Compound & Symmetry & Method & Remark & Formation energy per atom [eV per atom] \\
\hline
orthorhombic LiZr3 & Cmcm & DFT (r2SCAN) & - & 0.2 \\
tetragonal Au2CuSbSe4 & I-42m & DFT-PBEsol & - & 0.0 \\
tetragonal Cu3ScY2 & P4/mmm & DFT-PBEsol & - & -0.2 \\
cubic MgRuTe & F-43m & DFT (r2SCAN) & - & -0.1 \\
Na2CdSiSe4 & I-42m & MACE-MPA-0 (machine-learned potential) & - & -0.8 \\
BSF & P21/m & vdW-DF3-opt1 & - & -1.6 \\
NaLi2Ag3C6 & R32 & hybrid DFT (HSE06) & - & 0.4 \\
InGa3P3Sb & P3m1 & hybrid DFT (HSE06) & doubtful: it includes the strain energy of another functional's geometry & -0.3 \\
rhombohedral P3RbZn4 & R-3m & DFT-PBEsol & - & -0.3 \\
cubic MnW3 & Fm-3m & SevenNet-l3i5 (machine-learned potential) & - & 0.2 \\
monoclinic HfMg2N4Ti & P2/m & DFT (LDA) & doubtful: it includes the strain energy of another functional's geometry & -1.7 \\
monoclinic AuF2Na & P21/m & optB86b-vdW & doubtful: it includes the strain energy of another functional's geometry & -1.7 \\
orthorhombic AsGaInN & Pmc21 & rMS-RPBEl & - & 0.0 \\
tetragonal La3Zn & P4/mmm & r²SCAN+D4 & - & -0.2 \\
cubic InScYZn & F-43m & DFT (LDA) & doubtful: it includes the strain energy of another functional's geometry & -0.4 \\
rhombohedral CaMgSe2 & R-3m & RPA@r²SCAN & - & -1.9 \\